Formula	Symmetry	Case	Method	Result
FePtAs	P-62m	-1.2% biaxial strain in the (0001) plane	DFT-PBE	density of states within about 0.2 eV of the Fermi level 1.108 states/eV per atom; spin polarisation near the Fermi level -63.94 %; largest spin moment on one atom 2.652 μB; energy relative to the unstrained cell 2.695 meV/atom; mean in-plane stress, positive in tension -2.024 GPa
orthorhombic ordered Sn₀.₅Si₀.₅O₂	Pmma	at 6 GPa	DFT (r2SCAN)	volume 21.1 Å³ per atom